DFT results

r2SCAN+rVV10//rev-vdW-DF2 run on the reaction CH2NH2* → CHNH2* + H* on Ni/Si-terminated NiSi(111) (remark: not checked against measurements) finished: energy change of the surface reaction, each species adsorbed on its own = -0.30 eV
a collision-limit estimate on CCSD(T)//PBE0-D3(BJ) run on gas-phase reaction ReBr5 → ReBr4 + Br (remark: not checked against measurements; a ground state's spin is unsure) finished: log10 of an upper bound on the high-pressure rate constant in s⁻¹ at 200 °C = -4.2, log10 of an upper bound on the high-pressure rate constant in s⁻¹ at 300 °C = -0.5, log10 of an upper bound on the high-pressure rate constant in s⁻¹ at 400 °C = 2.1
ωB97M-V//ωB97X-D3(BJ) run on gaseous TiCl3(StBu), name: (tert-butanethiolato)trichlorotitanium finished: S 3p AO contribution to the ionized MO (vertical ionization) = 74 %, Ti 3d AO contribution to the ionized MO (vertical ionization) = 10 %, Cl 3p AO contribution to the ionized MO (vertical ionization) = 9 %, C 2p AO contribution to the ionized MO (vertical ionization) = 4 %, r_rms of the orbital vacated on vertical ionisation = 1.8 angstrom
r2SCAN (VASP) run on gold (Au) (Fm-3m), Zr_Au at the ISF on the (111) plane, bulk site taken as the zero of energy (remark: not checked against measurements) finished: segregation energy in a hexagonally stacked layer 1.2 Å from the fault centre = 0.039 eV, relative energy of the site with local cubic stacking at a distance of 3.6 Å from the middle of the fault = 0.003 eV, relative energy of the site with local cubic stacking at a distance of 6.0 Å from the middle of the fault = 0.009 eV, relative energy of the site with local cubic stacking at a distance of 10.7 Å from the middle of the fault = 0.004 eV
CCSD(T)//ωB97X-D3(BJ) run on removal of one bromine atom from an isolated MoO2ClBr molecule to leave MoO2Cl (remark: not checked against measurements; some of this molecule's thresholds have a large triples correction) finished: bond dissociation energy D_0 = 3.57 eV
B2GP-PLYP-D3(BJ)//ωB97X-D3(BJ) run on the gas-phase dissociation Ir(MeCp)(C2H4)2 → Ir(MeCp)(C2H4) + C2H4 (remark: not checked against measurements) finished: bond dissociation energy D_0 = 2.21 eV
DD-RSH-CAM + a hydrogenic model with r2SCAN's band mass run on α-tin monoxide (P4/nmm), F_O defect (remark: an unsure finite-size correction; the host's gap may be too wide; this method missed its lab check) finished: (0/+1) charge transition level above the VBM = 0.49 eV, (0/+1) charge transition level below the CBM = 0.01 eV
RPBE//rev-vdW-DF2 run on elementary step NH3* + I* → NH2* + HI* on Al/Rh-terminated RhAl(110) finished: transition-state energy relative to the separately adsorbed reactants = 1.90 eV
HSE06 on r2SCAN+rVV10 geometries run on wurtzite AlN with 25% Mg and 12.5% Ta on the cation sublattice, (0001) film, -2% biaxial strain, Al30Mg12Ta6N48 SQS cell, homogeneous polarization switching via the h-BN-like structure finished: calculated VBM–CBM gap (at the transition state) = 1.62 eV
RPBE run on rhodium (Rh) (Fm-3m) (remark: not checked against measurements) finished: total Fermi surface area, summed over both spins = 92.3 Å⁻², average carrier speed at the Fermi level = 6.35 ×10⁵ m/s, electronic density of states at the Fermi energy, N(E_F) = 1.38 states/(eV atom)
scalar-relativistic CCSD(T) run on isolated neutral Cr–Nb atom pair, lowest-energy state found, with respect to the isolated atoms (remark: not checked against measurements; less sure, as one determinant describes the pair poorly) finished: interatomic potential energy U(r) at r = 1.4 Å = 6.504 eV, interatomic potential energy U(r) at r = 1.5 Å = 1.690 eV, interatomic potential energy U(r) at r = 1.6 Å = -0.548 eV, interatomic potential energy U(r) at r = 1.8 Å = -1.940 eV
r2SCAN+rVV10 run on Ru(0001), with a quarter layer of O in hcp hollows (2×2), reaction RuCp2 → C10H9Ru* + H* (by C-H scission, on the surface's metal atoms; RuCp2 = bis(cyclopentadienyl)ruthenium), 1.01 nm² cell (remark: not checked against measurements) finished: reaction energy with the products still adsorbed and the surface annealed, referenced to the separated reactants = -1.12 eV
r2SCAN+rVV10 on rescaled rev-vdW-DF2 geometries run on Al/Ir-terminated IrAl(110) with one Al atom 4.4 Å below the surface replaced by Mg (remark: the same calculation in rev-vdW-DF2 missed its lab check on pure metals) finished: substitution energy E_sub (Mg on the Al site, elemental solid reference states) = 0.81 eV
harmonic transition-state theory on RPBE//rev-vdW-DF2 run on reaction WHCp2* → WH(Cp)* + (Cp)* on W(110) finished: log10(k_1/s⁻¹), forward step, T = 200 °C = 11.2, log10(k_1/s⁻¹), forward step, T = 300 °C = 11.4, log10(k_1/s⁻¹), forward step, T = 400 °C = 11.6, log10 of the reverse rate coefficient in s⁻¹ per surface site at 300 °C, for unit coverages of the reacting species = 7.2
RPBE on rescaled r2SCAN geometries run on Ta (Im-3m), free-standing 1.4 nm thick (110) film, 6 atomic layers (remark: not checked against measurements) finished: formation energy per atom relative to the parent bulk crystal at 0 K = 0.365 eV per atom, energy relative to bulk, normalised to the nominal surface area (T = 0 K) = 2.22 J/m^2
HSE06 ΔSCF on r2SCAN+rVV10 geometries run on fluorinated monoclinic HfO2(-111) surface (18.3 F/nm²), C atom (bonded to 2 C and N) of intact adsorbed aniline, coverage = 0.76/nm2 (remark: not checked against measurements; the surface is metastable, as it has a lower form; a bond of the surface opens) finished: C 1s core-level shift relative to C bonded to N and 2 C in gas-phase aniline = 0.84 eV